First-principles data

r2SCAN+rVV10 gives a (10$\bar{1}$1)-oriented surface of BP (boron phosphide) in P6$_{3}$mc (remark: may be polar) a surface formation energy of 2.36 J/m2. r²SCAN gives the (112) surface of TiGeO4 in I-4 (remark: may be polar) a surface formation energy of 1.79 J/m2. r²SCAN predicts that the (011) BiO$_{5}$RbSr$_{2}$ surface in Immm has a surface formation energy of 0.67 J/m2. r2SCAN+rVV10 predicts that the (001) As$_{4}$B$_{30}$PSi$_{4}$ surface in P$\bar{1}$ has a surface formation energy of 1.72 J/m2. r2SCAN+rVV10 gives the (321) GeTe$_{2}$Tl surface in I4/mcm (remark: perhaps lowered by a distortion) a surface formation energy of 0.34 J/m2. r2SCAN+rVV10 predicts that the (100) ordered Na$_{2}$In$_{0.5}$Ga$_{1.5}$BiSb$_{7}$ surface in Pm (remark: may be polar) has a surface formation energy of 0.55 J/m2. r²SCAN gives the (001) surface of WMo2Tc3Al in P4/mmm a surface formation energy of 2.60 J/m2. r²SCAN gives the (01$\bar{1}$5) paraelectric lithium tantalate surface a surface formation energy of 1.26 J/m2. r²SCAN gives the (0001) surface of ScMg3Al4B16 in P6/mmm a surface formation energy of 2.08 J/m2. r²SCAN predicts that the (11$\bar{2}$0) Be$_{2}$Se$_{3}$Zn surface in P3m1 has a surface formation energy of 0.42 J/m2. r²SCAN gives the (102) surface of LiBaYCd3Sb4 in P21/m a surface formation energy of 0.46 J/m2. r2SCAN+rVV10 gives the (123) Ag$_{2}$AsCuSe$_{4}$ surface in I$\bar{4}$ a surface formation energy of 0.45 J/m2.